Calculated properties

crystal  space group  theory  result
S2 Si1  P2$_1$/c  r2SCAN+D4  shear modulus 8 GPa; elastic modulus 20 GPa
NaSrPaZrO6  P21  DFT-r2SCAN  shear modulus 64 GPa; elastic modulus 162 GPa
As1 Ge2 N39 Si18 Zn20  P1  DFT-r2SCAN  shear modulus 120 GPa
K6Tl3Hg10VS20  C2  r2SCAN+rVV10  shear modulus 11 GPa; elastic modulus 29 GPa
F2 La1 O4 Sr1 Ta1  P$\bar{1}$  DFT-r2SCAN  shear modulus 51 GPa; elastic modulus 133 GPa
Cs2 Pt1 S1 Te2  P$\bar{1}$  r2SCAN+rVV10  shear modulus 7 GPa; elastic modulus 19 GPa
Ge1 In2 Te6  C2/c  r2SCAN+rVV10  shear modulus 10 GPa; elastic modulus 25 GPa
I1 La1 Te1  Pnma  r2SCAN+rVV10  shear modulus 16 GPa; elastic modulus 42 GPa
Mg1 Se1  Pa$\bar{3}$  r2SCAN+rVV10  shear modulus 21 GPa; elastic modulus 54 GPa
Cl1 O3 Pb1 V1  Pnma  r2SCAN+rVV10  shear modulus 22 GPa; elastic modulus 58 GPa
Ag1 Be1 Cu1 Si1 Te4  I$\bar{4}$  r2SCAN+rVV10  shear modulus 26 GPa; elastic modulus 67 GPa
Hf1 Mg1 O4 Zn1  P4$_1$22  DFT-r2SCAN  shear modulus 76 GPa; elastic modulus 195 GPa